an Al vacancy near the interface of Al2O3 on Al0.25Ga0.75N(0001), 3.4 Å into the Al0.25Ga0.75N from interface 1, the Ga face, (0001), of Al0.25Ga0.75N against Al2O3, at a site bonded to 4 N by hybrid DFT (HSE06) (remark: one site in one model; this method missed its lab check) → effective correlation energy U (charge -1) 0.48 eV, effective correlation energy U (charge -2) 0.62 eV
H3O⁺-mediated hydrolytic cleavage of the Si–Si bond in the silicon model cluster Si(SiH3)2F-SiH3 in aqueous acid, 3 additional explicit water molecules, 1 M etchant, associative mechanism by r2SCAN-D4/SMD//B3LYP-D4 (remark: this method missed its lab check; no saddle was found, so a constrained structure stands in for it; probably too high, as the hydronium must stay beside the bond) → Gibbs energy of the first transition state relative to the separated reactants (Si-O forms, 25 °C) 113.7 kJ/mol
α-quartz SiO2(0001) with 9.7 geminal silanol groups/nm², dosed with 2.8 HF/nm², one impact of a neutral 25 eV Ar atom, incident along the normal, on a line that passes 1.49 Å from H 2.4 Å above the top and 1.65 Å from O 1.6 Å above the top, slab at 0 K by r2SCAN molecular dynamics (remark: one trajectory, not a mean) → greatest depth of the Ar (below the host's highest atom, negative above it) -0.36 Å, closest approach of the projectile to any F atom 3.16 Å, closest approach of the projectile to any H atom 1.76 Å, closest approach of the projectile to any O atom 1.71 Å, closest approach of the projectile to any Si atom 2.85 Å
monoclinic HfO2 (P21/c), Os on Hf's site, charge +2, spin 1, about C1 symmetry, nucleus: O with 1 Os at 2.09 Å, 3 Hf at 2.22 to 2.30 Å and 2 O at 2.38 to 2.39 Å, 2.09 Å from the atom with the most spin by r2SCAN on HSE06 geometries (remark: in a test radical the isotropic part was over 25% off the all-electron value) → isotropic ¹⁷O hyperfine coupling a -0.41 MHz, axial ¹⁷O hyperfine coupling b (A∥ = a + 2b) 2.59 MHz
a 6-layer stack of BN in Ab Bc Ca Bc Ca Bc stacking, sites lettered from the bottom, anions in capitals by HSE06 on r2SCAN+rVV10 geometries (remark: not checked against measurements) → valence band maximum relative to the vacuum above (at K) -6.507 eV, share of the valence band maximum on layer 1 from the bottom 100 %, share of the valence band maximum on layer 2 from the bottom 0.00 %, share of the valence band maximum on layer 3 from the bottom 0.00 %, share of the valence band maximum on layer 4 from the bottom 0.00 %, share of the valence band maximum on layer 5 from the bottom 0.00 %
intergranular diffusion of nitrogen along the Σ3(111)[1-10] symmetrical tilt boundary of bcc tantalum by DFT-PBEsol (remark: the same calculation in r2SCAN missed its lab check) → energy of the substitutional N above the most stable state of N there 0.96 eV, energy of the interstitial N above the most stable state of N there 0.00 eV
β-Si3N4(0001) surface with 6.0 F atoms and 6.0 NH groups per nm², etch step (*N)2(*NH)SiF + HF(g) + NH3(g) → (*N)(*NH)SiF2 + *NH + NH3(g) (HF breaking the Si-N back bond (to *N), with NH3 as the proton's relay), simulation box with 1.50 nm² in-plane area by r2SCAN+rVV10 (remark: the product has a lower form) → change in the cell's outward dipole (after the step, with any gaseous product gone, from the surface before the step) 0.02 e Å
diamond-cubic germanium, substitutional copper impurity (Cu_Ge), at the measured lattice, charge 0, spin 1/2, about Cs symmetry, nucleus: Ge with 1 Cu at 2.36 Å and 3 Ge at 2.43 to 2.48 Å, 2.36 Å from the atom with the most spin, mean of 2 alike by DD-PBE0 on HSE06 geometries (remark: probably depends on the cell's size; sensitive to the k-mesh; rough, as it's sensitive to the k-mesh; the isotropic part lacks core polarization) → isotropic ⁷³Ge hyperfine coupling a -31.1 MHz, axial ⁷³Ge hyperfine coupling b (A∥ = a + 2b) -5.50 MHz
polar orthorhombic (Pca21) HfO2 with Sc on 3.12% of the cation sites and V on 3.12% of the cation sites, σ = 0, one Hf30ScVO64 SQS supercell, coherent polarization reversal with polar/spacer layer exchange by r2SCAN+rVV10 (remark: not checked against measurements) → energy of the reversed state relative to the start, with the dopants left in place -0.8 meV per formula unit, spontaneous polarization (half the charge switched along c) 50.4 μC/cm²
Ru(0001) slab with H adatoms in threefold fcc sites at full monolayer coverage, surface Ru atom (bonded to H and 12 Ru; 2.1 Å below the adsorbate-free surface's top heavy atom; one of 3 alike) beside intact adsorbed SiH3(NMe2), coverage 0.99 × 10¹⁴ cm⁻² by RPBE ΔSCF on r2SCAN+rVV10 geometries (remark: its lab check passed, but had no case like this) → core-level Ru 3d5/2 binding energy (from the Fermi level, calibrated to one measured line) 280.05 eV, core-level Ru 3d5/2 binding-energy shift (relative to the substrate's own line) 0.05 eV
near-interface oxygen vacancy at SiO2/4H-SiC(1-100), site in the amorphous SiO2 film, 4.4 Å off interface 1, CN = 2 (Si) by hybrid DFT (HSE06) (remark: one site in one model) → net spin moment (charge state +2) 0.00 μB, shortest distance across the vacancy, Si-Si (charge state +2) 4.60 Å
(001) TiO2/GeO2 SL (anatase), alternating layers 5 and 1 cation planes thick, mechanically free by r2SCAN+rVV10 (remark: not checked against measurements) → energy relative to 0.833 anatase TiO2 + 0.167 rutile GeO2 74.8 meV per formula unit